{"compound": "Ga2GeO7Si", "space_group": "Cm, #8", "system": "in the In2GeSiO7 lattice", "method": "PBE", "calculated band gap [eV]": 1.3}